First-principles data

Calculations on the (111) face of cesium iridium chloride (Cs2IrCl6) [Fm-3m] (thickness t = 5.8 Å) with GGA-PBEsol yield a D(E) averaged from about 0.2 eV below to about 0.2 eV above EF of 0.790 states/eV per atom, a spin polarization around the Fermi energy of -87.63 % and a highest spin moment of any atom of 0.602 Bohr magnetons.
Calculations on the (001) face of rhenium cobalt silicide (ReCoSi2) [P2_1] (thickness t = 14.0 Å) with GGA-PBEsol yield a D(E) averaged from about 0.2 eV below to about 0.2 eV above EF of 0.614 states/eV per atom.
Calculations on the Co-Fe compound CoFe [P-6m2] with GGA-PBEsol (remark: not the ground state) yield a D(E) averaged from about 0.2 eV below to about 0.2 eV above EF of 1.455 states/eV per atom, a mean Fermi speed of 2.325 10⁵ m/s, a spin polarization around the Fermi energy of -70.22 % and a highest spin moment of any atom of 2.469 Bohr magnetons. Experimentally, Fe0.5Co0.5 (B2, Pm-3m) has an ordered moment of 3 μB (for Fe, ordered alloy, approximate value, polarised neutron diffraction).
Calculations on a (100)-oriented AsCuSiZr surface [P4/nmm] (thickness t = 5.5 Å) with GGA-PBE (remark: doubtful: the k-mesh, or the interpolation on it, may be too coarse) yield a D(E) averaged from about 0.2 eV below to about 0.2 eV above EF of 0.606 states/eV per atom.
With r2SCAN meta-GGA, we obtain for the (110) face of Li-Sc-Pt compound LiSc2Pt [Fm-3m] (thickness t = 4.6 Å) a D(E) averaged from about 0.2 eV below to about 0.2 eV above EF of 1.284 states/eV per atom.
Calculations on a (100)-oriented AsBaFe2P surface [I4mm] (thickness t = 3.8 Å) with GGA-PBEsol yield a D(E) averaged from about 0.2 eV below to about 0.2 eV above EF of 0.781 states/eV per atom, a spin polarization around the Fermi energy of -50.80 % and a highest spin moment of any atom of 2.072 Bohr magnetons.
With GGA-PBE, we obtain for the (100) face of titanium molybdenum silicide (TiMoSi2) [Pmn2_1] (thickness t = 3.9 Å) a D(E) averaged from about 0.2 eV below to about 0.2 eV above EF of 0.853 states/eV per atom.
With DFT-LDA, we obtain for the (110) surface of Nb2Mo3 [C2/m] (12.7 Å film) a D(E) averaged from about 0.2 eV below to about 0.2 eV above EF of 0.808 states/eV per atom.
With GGA-PBEsol, we obtain for Mn3Ir [P63/mmc] a D(E) averaged from about 0.2 eV below to about 0.2 eV above EF of 1.054 states/eV per atom.
Calculations on a (110)-oriented body-centered cubic Nb surface (thickness t = 14.0 Å) with GGA-PBEsol yield a D(E) averaged from about 0.2 eV below to about 0.2 eV above EF of 1.415 states/eV per atom.
Calculations on a (110)-oriented tetragonal PSn surface (thickness t = 5.4 Å) with WC (remark: doubtful) yield a D(E) averaged from about 0.2 eV below to about 0.2 eV above EF of 0.407 states/eV per atom.
With GGA-PBEsol, we obtain for a film, in (100) orientation, of tin antimonide (SnSb) (thickness of about 15 Å, with substitution of the outermost Sn by Ge) a D(E) averaged from about 0.2 eV below to about 0.2 eV above EF of 0.492 states/eV per atom.
Calculations on a (001)-oriented rock-salt PSc surface (thickness t = 13.3 Å) with BLYP yield a D(E) averaged from about 0.2 eV below to about 0.2 eV above EF of 0.112 states/eV per atom.
Calculations on a (110)-oriented B2 AlCo surface (thickness t = 10.1 Å) with GGA-PBEsol yield a D(E) averaged from about 0.2 eV below to about 0.2 eV above EF of 0.630 states/eV per atom.
With GGA-PBE, we obtain for the (001) surface of rock-salt AlAs [Fm-3m] (15.9 Å film) a D(E) averaged from about 0.2 eV below to about 0.2 eV above EF of 0.461 states/eV per atom.
Calculations on the (110) surface of PtCu3 [Pmmm] (6.5 Å film) with GGA-PBEsol (remark: doubtful) yield a D(E) averaged from about 0.2 eV below to about 0.2 eV above EF of 0.381 states/eV per atom.